Compound; Space group; Method; Result; observed
CaGe2As2; No. 166; r²SCAN+rVV10; V/N 22.2 Å^3/atom; -
STO (SrTiO3); No. 167; HSE06; calculated energy gap 3.41 eV; SrTiO3 (perovskite): band gap = 3.2 eV (indirect, approximate)
PrNdW2N6; No. 11; r²SCANh; "ρ_calc 7.54 g/cc; E_hull (compound itself excluded from the hull) 12 meV/atom"; -
KAgAu; No. 51; r²SCAN+rVV10; calculated energy gap 0.00 eV; -